Calculated properties

With DFT-HSE06, we obtain for Na on Ga's site in Ga7AlAs8 [F-43m] (an ordered alloy, on the 24g site with 4 As neighbours at a mean 2.46 Å) a distance from the Na atom to its nearest neighbour, As (charge 0) of 2.69 Å, a displacement of the Na atom from the lattice site (charge 0) of 0.51 Å, a distance from the Na atom to its nearest neighbour, As (charge -1) of 2.65 Å, a displacement of the Na atom from the lattice site (charge -1) of 0.44 Å, a distance from the Na atom to its nearest neighbour, As (charge -2) of 2.59 Å and a displacement of the Na atom from the lattice site (charge -2) of 0.06 Å.
With HSE06 on r2SCAN geometries, we obtain for a Ga atom (neighbours O at 1.80, 1.92 and 1.93 Å; H at 1.53 Å; nearest metal Ga at 2.89 Å; 1.53 Å from the defect) at an O vacancy holding two H (charge +2; as one H on metal and a hydroxyl; the missing O was bonded to 2 In and 1 Ga; nearest metals Ga at 1.9 Å, In at 2.3 Å, In at 2.4 Å, In at 3.4 Å and Ga at 3.5 Å) in In-Ga-O in the amorphous phase (In:Ga at. ratio 1:2) (remark: such values missed their lab check; a learned potential made the glass; includes a lasting rearrangement of the glass) a quadrupole coupling C_Q of ⁷¹Ga of 35.6 MHz and a field-gradient asymmetry η of 0.87.
With harmonic transition-state theory on r2SCAN+rVV10//rev-vdW-DF2, we obtain for *NH3 → *NH2 + *H on CH2CHCH2*-precovered Ir(211), 1.8 CH2CHCH2* nm⁻² (surface cell area 1.09 nm²) (remark: the same calculation in rev-vdW-DF2 missed its lab check on clean surfaces' barriers; any barrier to entering the layer is left out) a log10 of the reaction probability per collision from the gas (300 °C, if the layer doesn't block it) of -0.1.
Calculations on the N_O–Sc_Hf center in ferroelectric orthorhombic HfO2 (charge +1, spin 1/2, on the O site with 3 Hf at a mean 2.10 Å, about C1 symmetry, nucleus: Sc with 6 O at 1.99 to 2.27 Å and 1 N at 2.08 Å, part of the defect, 2.08 Å from the atom with the most spin) with DFT-HSE06 (remark: the electron may be partly the host's own) yield a net spin on the atom (in its Voronoi cell) of 0.001 electrons, a net s spin on the atom (in its PAW sphere) of -0.001 electrons and a net d spin on the atom (in its PAW sphere) of -0.001 electrons.
Calculations on the band of the Si-O stretch of OH bonded to Hf and Si (mixed with the torsion of OH bonded to Si; 2 modes per cell) at the reacting site before the step Hf-O-H* + SiH3(NiPr2) → Hf-O-SiH3* + HNiPr2 (earlier: HfCl4 binds at O-H and loses Cl as HCl, then H2O replaces the grafted group's Cl with OH, releasing HCl (three times)) on α-cristobalite SiO2(101) with 4.9 single silanols per nm² (1.6 nm² cell) with DFT-PBEsol yield a mean length of the stretching bonds of 1.679 Å.
With DFT-r2SCAN, we obtain for an O atom (bonded to 3 In and 1 Zn; 3.42 Å from the defect) at an O vacancy (charge 0; the missing O was bonded to 4 In; nearest metals In at 2.0 Å, In at 2.0 Å, In at 2.5 Å, In at 2.6 Å and In at 3.3 Å) in In-Zn-O in the amorphous phase (In:Zn at. ratio 2:1) (remark: such values missed their lab check; a learned potential made the glass; it may ionize in a larger cell; includes a lasting rearrangement of the glass) a quadrupole coupling C_Q of ¹⁷O of 2.43 MHz and a field-gradient asymmetry η of 0.68.
Calculations on Sr on Hf's site next to a vacancy of O in HfZrO4 [Pc] (polar orthorhombic phase, Hf and Zr in alternate (001) planes, charge -1, spin 1/2, on the O site with 2 Hf and 1 Zr at a mean 2.11 Å, about C1 symmetry, nucleus: O with 2 Hf at 2.03 to 2.23 Å and 1 Zr at 2.15 Å, 4.03 Å from the atom with the most spin) with DFT-HSE06 yield an isotropic ¹⁷O hyperfine coupling a of -7.58 MHz, an axial ¹⁷O hyperfine coupling b (A∥ = a + 2b) of -1.93 MHz, a quadrupole coupling eQVzz/h of ¹⁷O of 1.63 MHz, a field-gradient asymmetry η of 0.53, a net spin on the atom (in its Voronoi cell) of 0.035 electrons and a net s spin on the atom (in its PAW sphere) of 0.001 electrons.
Calculations on the As_Ge–As_Ge center in argutite (GeO2) (charge +1, spin 1/2, about C2v symmetry, nucleus: O with 2 As at 1.81 to 2.01 Å and 1 Ge at 1.95 Å, 2.01 Å from the atom with the most spin, mean of 2 alike) with DFT-HSE06 (remark: this charge is never the stable one) yield an isotropic ¹⁷O hyperfine coupling a of -121 MHz, an axial ¹⁷O hyperfine coupling b (A∥ = a + 2b) of -14.7 MHz, a quadrupole coupling eQVzz/h of ¹⁷O of 9.09 MHz, a field-gradient asymmetry η of 0.54, a net spin on the atom (in its Voronoi cell) of 0.092 electrons and a net s spin on the atom (in its PAW sphere) of 0.013 electrons.
Calculations on the Ni_Zr defect in monoclinic ZrO2 [P21/c] (charge +1, spin 1/2, about C1 symmetry, nucleus: Zr with 7 O at 2.04 to 2.26 Å, 4.23 Å from the atom with the most spin) with PBEsol on HSE06 geometries (remark: a lower, rearranged state exists) yield a net spin on the atom (in its Voronoi cell) of -0.001 electrons.
Calculations on the etch step *Al + *NH + HF(g) + HF(g) → *Al-F + *NH-H + HF(g) (HF splitting its H-F bond over Al and NH, with a second HF as the proton's relay) on AlN(10-10), with one OH on each top Al and one H on each top N (0.93 nm² cell) with r2SCAN+rVV10 (remark: other bonds change too; the saddle covers only a later part of the step; the surface is metastable, as it has a lower form; so low a frequency is only rough) yield a lower bound on the transition state's imaginary frequency of 132 cm-1.
Calculations on the aqueous oxidation of the Cd-Te bond of Cd(OH)(H2O)2-TeH (a cluster model of CdTe) by H2O2 (3 further explicit waters, etchant at 1 mol/L, multistep oxidation) with ωB97M-V/C-PCM//B3LYP-D4 (remark: this method missed its lab check; B3LYP-D4 and ωB97M-V disagree, so the saddle may be misplaced; probably too high, as this functional overestimates saddles with a long O-O bond; the metal has fewer neighbors than in many solids, so may react far more easily than its film; the metal may hold too few waters; ωB97M-V's barriers on metals are below measured ones) yield a Gibbs energy barrier at 25 °C (largest rise from the reactants or any minimum reached first, even off the path) of 100.0 kJ/mol and a log10 of the Eyring rate per bond in s⁻¹ (25 °C, 1 mol/L of etchant) of -4.7.
With transition-state theory on rev-vdW-DF2//r2SCAN+rVV10, we obtain for the etch step (*Si)2(*SiCl)Si• + PF5(g) → (*Si)2(*SiCl)SiF + PF4(g) (the dangling bond taking F from PF5) on Si(100)(2×1) with two Cl atoms per dimer (one on each Si) (1.18 nm² surface cell) (remark: r2SCAN+rVV10 missed its lab check on barriers; semilocal DFT tends to lower or remove radicals' barriers) a log10 of the rate of crossing the barrier in s⁻¹ (from the gas at 1 Torr, per free site, 25 °C) of -4.4, a log10 of the rate of crossing the barrier in s⁻¹ (from the gas at 1 Torr, per free site, 250 °C) of -1.2, a log10 of the rate of crossing the barrier in s⁻¹ (from the gas at 1 Torr, per free site, 600 °C) of 0.7, a log10 of the rate constant of crossing the barrier in s⁻¹ (from the adsorbed state, 25 °C) of 3.3 and a log10 of the rate constant of crossing the barrier in s⁻¹ (from the adsorbed state, 250 °C) of 7.5.